Calculated properties

1. GeSb2STe3 (R3m), sheet, 1 layer: DFT-r2SCAN (remark: doubtful) electron affinity (EA) 4.16 eV
2. beta-gallium selenide, atomically thin sheet, thickness 1 layer: PBE+D3 electron affinity (EA) 3.83 eV; vs experimental value: GaSe (phase not stated): electron affinity = 3.35 eV
3. corundum-type In2O3 (R-3c), (0001) surface, 4.9 Å film: HSE06@PBE electron affinity (EA) 4.28 eV; vs experimental value: In2O3 (Ia-3): electron affinity = 4.5 eV
4. InI (Cmcm), (001) surface, 7.0 Å film: BLYP electron affinity (EA) 3.20 eV
5. InGaAlP3(010) (No. 8), slab thickness = 8.0 Å: WC electron affinity (EA) 3.96 eV
6. rutile GeO2 (P42/mnm), (100) surface, 8.8 Å film: DFT-PBE electron affinity (EA) 6.48 eV
7. InVC2(11-20) (No. 160), slab thickness = 8.5 Å: HSEsol electron affinity (EA) 3.67 eV
8. Al2NP(11-20) (No. 160), slab thickness = 6.9 Å: rSCAN electron affinity (EA) 3.79 eV